Simulation summary

α-cristobalite SiO2(101) with 2.4 OSiMe3 and 2.4 OH per nm², etch step (*O)Si(CH3)3 + HF(g) + HF(g) → (*O)SiF(CH3)2 + CH4(g) + HF(g) (HF replacing CH3, with a second HF as the proton's relay), 1.63 nm² cell; ωB97M-V//r2SCAN+rVV10 (remark: r2SCAN+rVV10 missed its lab check on barriers; a higher saddle may lie on the way); energy barrier from the adsorbed state: 2.02 eV; apparent activation barrier relative to the separated reactants: 0.71 eV; transition-state energy relative to the adsorbed products: 2.88 eV; overall activation energy with desorption included, taken as the largest climb from any state to a later one: 2.02 eV
H/Si(001)-(2×1) surface, reaction CH3(g) + H* → CH4(g) (abstraction by a radical) at a surface Ge atom next to Ge, simulation box cross-sectional area: 2.36 nm2; r2SCAN+rVV10 (remark: this method missed its lab check on barriers); reaction barrier with respect to the adsorbed initial state: 0.04 eV; transition state energy ETS referenced to the non-interacting reactants: -0.09 eV; reverse energy barrier from the product state before desorption: 1.48 eV; effective barrier with desorption included (largest climb from any state to a later one along the reaction path): 0.11 eV
LaF₃(0001), ligand transfer F* + SOCl2 → Cl* + SOFCl, which hands Cl to a top La atom (originally bonded to 9 F), periodic surface cell, 1.33 nm² in area; RPBE//r2SCAN+rVV10 (remark: r2SCAN+rVV10 missed its lab check on barriers; a lower path may exist); energy barrier from the adsorbed state: 1.59 eV; apparent activation barrier relative to the separated reactants: 1.72 eV; transition-state energy relative to the adsorbed products: 1.42 eV; overall activation energy with desorption included, taken as the largest climb from any state to a later one: 1.72 eV
Si₂N₂O glass, reaction Si-O + CH3OH → Si-OCH3 + H-O of one molecule with one Si-O bond, single typical site: bond length 1.64 Å, Si under attack with 1 O and 3 N neighbors, departing O with 2 Si neighbors and a bond angle of 128°; rev-vdW-DF2 on r2SCAN+rVV10 geometries (remark: barely checked against measurements; a learned potential made the glass; other bonds change too; probably about 0.2 eV too low, to judge by coupled cluster on molecules; includes the molecule's move from another atom, where it may react more easily; the attacked bond doesn't fully break); activation energy Ea from the lowest-energy pre-reaction state at the bond: 2.69 eV
bare Si(001) slab with 2×1 surface periodicity, reaction GeH3SiH3(g) → GeH2SiH3* + H* (dissociative adsorption) at neighbouring atoms of two dimers in one row (bare Si and bare Si), simulation box cross-sectional area: 2.36 nm2; rev-vdW-DF2//r2SCAN+rVV10 (remark: r2SCAN+rVV10 missed its lab check on barriers); reaction barrier with respect to the adsorbed initial state: 0.26 eV; transition state energy ETS referenced to the non-interacting reactants: -0.45 eV; Ea,rev: 1.70 eV; overall reaction barrier, taken as the largest uphill energy difference from any earlier to any later state: 0.26 eV
InN(0001̄):H, reaction AlCl3(g) + H* → AlCl2* + HCl(g) (exchange with a surface group; the molecule's Cl atom bonds to the surface group's H atom, and the rest of the molecule stays on the surface) at a surface N atom, three out of four top-layer atoms carry H, 1.30 nm² simulation cell; rev-vdW-DF2//r2SCAN+rVV10 (remark: not checked against measurements); energy barrier measured from the adsorbed state: 2.75 eV; relative energy of the transition state (zero = separated reactants): -0.67 eV; reverse activation barrier with an intermediate as starting state: 0.52 eV; overall reaction barrier, maximum energy rise from any state to a subsequent state, including product desorption: 2.96 eV
α-AlF₃(011̄2), 5c site, ligand transfer F* + SiHCl(CH3)2 → H* + SiFCl(CH3)2, which hands H to a top Al atom (originally bonded to 5 F), periodic surface cell, 1.92 nm² in area; RPBE//r2SCAN+rVV10 (remark: r2SCAN+rVV10 missed its lab check on barriers; a lower path may exist); energy barrier from the adsorbed state: 2.38 eV; apparent activation barrier relative to the separated reactants: 2.28 eV; transition-state energy relative to the adsorbed products: 0.18 eV
otherwise unpassivated GaAs(110) surface, reaction H* + H* → H2(g) (recombinative desorption) at two bonded surface atoms (In-H and As-H), slab model with a 1.35 nm² lateral cell; RPBE//r2SCAN+rVV10 (remark: r2SCAN+rVV10 missed its lab check on barriers; a higher saddle may lie on the way); activation energy Ea: 1.34 eV; energy barrier of the reverse surface reaction, from adsorbed products: 1.60 eV
LiF(100), ligand transfer F* + WCl6 → Cl* + WFCl5, which hands Cl to a top Li atom (originally bonded to 5 F), periodic surface cell, 1.18 nm² in area; r2SCAN+rVV10 (remark: this method missed its lab check on barriers; a higher saddle may lie on the way; a lower path may exist); energy barrier from the adsorbed state: 1.25 eV; apparent activation barrier relative to the separated reactants: 0.80 eV; transition-state energy relative to the adsorbed products: 1.30 eV; overall activation energy with desorption included, taken as the largest climb from any state to a later one: 1.25 eV
amorphous H₁₂Si₁₀₈ (a-Si:H, 10 at.% H), reaction Si-Si + H2S → Si-SH + H-Si of one molecule with one Si-Si bond, for the bond with the lowest-lying transition state identified; r2SCAN on r2SCAN+rVV10 geometries (remark: barely checked against measurements; a learned potential made the glass; probably about 0.2 eV too low, to judge by coupled cluster on molecules); activation energy Ea from the lowest-energy pre-reaction state at the bond: 0.77 eV
fluorinated β-Ga₂O₃(010) with 11.6 F/nm², ligand transfer F* + SiH2Cl2 → Cl* + SiH2FCl, which hands Cl to a top Ga atom (originally bonded to 3 F and 2 O), periodic surface cell, 1.37 nm² in area; rev-vdW-DF2//r2SCAN+rVV10 (remark: r2SCAN+rVV10 missed its lab check on barriers; a lower path may exist; the surface is metastable, as it has a lower form); energy barrier from the adsorbed state: 0.07 eV; apparent activation barrier relative to the separated reactants: -0.53 eV; transition-state energy relative to the adsorbed products: 0.23 eV
uncovered β-Si₃N₄(0001), reaction SiCl3* → SiCl2* + Cl* (further dissociation; following Si2Cl6 → SiCl3* + SiCl3*; the grafted Si is bonded to one N of the surface; SiCl3 = trichlorosilyl), slab model with a 1.50 nm² lateral cell; ωB97M-V//r2SCAN+rVV10 (remark: not checked against measurements; the starting surface has a lower form); activation energy Ea: 0.65 eV
MgF₂(110), ligand transfer F* + SiHCl(CH3)2 → H* + SiFCl(CH3)2, which hands H to a top Mg atom (originally bonded to 5 F), periodic surface cell, 1.58 nm² in area; ωB97M-V//r2SCAN+rVV10 (remark: r2SCAN+rVV10 missed its lab check on barriers; a lower path may exist; the barrier may be largely the molecule's release from another site); energy barrier from the adsorbed state: 1.57 eV; apparent activation barrier relative to the separated reactants: 0.58 eV; ETS − E_intermediate for the reverse step: 0.05 eV
(1̄11) surface of monoclinic ZrO₂, hydroxylated with 4.5 bridging OH per nm², reaction O-AlMe(OiPr)* + H2O → O-Al(OH)(OiPr)* + CH4 (co-reactant's ligand exchange; following O-H* + AlMe2(OiPr) → O-AlMe(OiPr)* + CH4; the grafted Al is bonded to two O of the surface), simulation box cross-sectional area: 1.33 nm2; rev-vdW-DF2//r2SCAN+rVV10 (remark: r2SCAN+rVV10 missed its lab check on barriers; a higher saddle may lie on the way; the barrier may be largely the molecule's release from another site); reaction barrier with respect to the adsorbed initial state: 1.29 eV; transition state energy ETS referenced to the non-interacting reactants: 0.16 eV; reverse energy barrier from the product state before desorption: 1.78 eV
hydroxyl-terminated α-Al₂O₃(0001), 15.3 bridging OH per nm², reaction Ni(CO)4 → Ni(CO)3* + CO (neutral ligand's displacement), slab model with a 1.37 nm² lateral cell; RPBE//r2SCAN+rVV10 (remark: not checked against measurements); energy barrier measured from the adsorbed state: 1.10 eV; relative energy of the transition state (zero = separated reactants): 1.42 eV; energy barrier of the reverse surface reaction, from adsorbed products: 0.25 eV; overall reaction barrier, maximum energy rise from any state to a subsequent state, including product desorption: 1.42 eV
4H-SiC(0001), with one H on each top Si atom, reaction Si-H* + AlMe3 → Si-AlMe2* + CH4 (ligand exchange on a hydrogen-ended surface), 0.98 nm² cell; HSE06-D3(BJ)//r2SCAN+rVV10 (remark: not checked against measurements; on the hexagonally stacked one of this polytype's two terraces); reaction barrier with respect to the adsorbed initial state: 1.60 eV; transition state energy ETS referenced to the non-interacting reactants: 1.07 eV; reverse energy barrier from the product state before desorption: 1.73 eV; effective barrier with desorption included (largest climb from any state to a later one along the reaction path): 1.60 eV
2×1-reconstructed Ge(100) with OH and H sharing each dimer and no alternation of the OH side along the row, reaction O-H* + SiH(NMe2)3 → O-SiH(NMe2)2* + HNMe2 (first ligand exchange), slab model with a 1.28 nm² lateral cell; HSE06-D3(BJ)//r2SCAN+rVV10 (remark: r2SCAN+rVV10 missed its lab check on barriers); energy barrier measured from the adsorbed state: 0.71 eV; relative energy of the transition state (zero = separated reactants): -0.16 eV; energy barrier of the reverse surface reaction, from adsorbed products: 1.05 eV; overall reaction barrier, maximum energy rise from any state to a subsequent state, including product desorption: 0.71 eV
HfF4(100), ligand transfer F* + AlCl3 → Cl* + AlFCl2, which hands Cl to a top Hf atom (originally bonded to 6 F), 1.52 nm² cell; HSE06-D3(BJ)//r2SCAN+rVV10 (remark: r2SCAN+rVV10 missed its lab check on barriers); energy barrier from the adsorbed state: 0.33 eV; apparent activation barrier relative to the separated reactants: -1.38 eV; transition-state energy relative to the adsorbed products: 0.52 eV
clean AlN(10-10), reaction B(C2H5)3(g) → B(C2H5)2* + C2H5* (dissociative adsorption; B(C2H5)2 goes to the N atom and C2H5 to the Al atom) at two bonded surface atoms (bare Al and bare N), 1.23 nm² cell; RPBE//r2SCAN+rVV10 (remark: r2SCAN+rVV10 missed its lab check on barriers); reaction barrier with respect to the adsorbed initial state: 0.00 eV; transition state energy ETS referenced to the non-interacting reactants: -0.16 eV; Ea,rev: 0.43 eV
otherwise pristine GaP(110) surface, reaction SiH3* → SiH2* + H* (decomposition of an adsorbed fragment; the group's H moves to a surface Ga atom that is two bonds from its site, and its Si atom bonds to a surface P atom that is three or more bonds from its site) at two bonded surface atoms (Ga-SiH3 and P-H), simulation box cross-sectional area: 1.25 nm2; RPBE//r2SCAN+rVV10 (remark: r2SCAN+rVV10 missed its lab check on barriers); Ea: 0.93 eV; Ea,rev: 0.81 eV
unpassivated W(110) surface, reaction Et* → CH2=CH2* + H* (ligand's decomposition on a metal; following C2H6 → Et* + H), slab model with a 1.13 nm² lateral cell; r2SCAN+rVV10; activation energy Ea: 0.26 eV; Ea,rev: 0.73 eV
otherwise unpassivated GaAs(110) surface, reaction AsH3(g) + Cl* → AsH2* + HCl(g) (exchange with a surface group; the molecule's H atom bonds to the surface group's Cl atom, and the rest of the molecule stays on the surface) at a surface Ga atom, H bonded to a neighbouring As, A = 1.35 nm² per cell; rev-vdW-DF2//r2SCAN+rVV10 (remark: not checked against measurements; the barrier may be largely the molecule's release from another site); energy barrier measured from the adsorbed state: 1.18 eV; relative energy of the transition state (zero = separated reactants): 0.51 eV; energy barrier of the reverse surface reaction, from adsorbed products: 0.03 eV; overall reaction barrier, maximum energy rise from any state to a subsequent state, including product desorption: 1.47 eV
LaCl3(10-10), ligand transfer Cl* + Hacac → acac* + HCl, which hands acac to a top La atom (originally bonded to 8 Cl), 1.96 nm² cell; RPBE//r2SCAN+rVV10 (remark: r2SCAN+rVV10 missed its lab check on barriers; a lower path may exist); energy barrier from the adsorbed state: 0.64 eV; apparent activation barrier relative to the separated reactants: 0.50 eV; transition-state energy relative to the adsorbed products: 0.18 eV; overall activation energy with desorption included, taken as the largest climb from any state to a later one: 0.64 eV
La₂Si₂O₇ glass, reaction La-O + CH3OH → La-OCH3 + H-O of one molecule with one La-O bond, for the bond with the lowest-lying transition state identified; r2SCAN on r2SCAN+rVV10 geometries (remark: barely checked against measurements; a learned potential made the glass; probably about 0.2 eV too low, to judge by coupled cluster on molecules; the search is unsure in glasses with a metal; the molecule may have easier ways to react); activation energy Ea from the lowest-energy pre-reaction state at the bond: 0.43 eV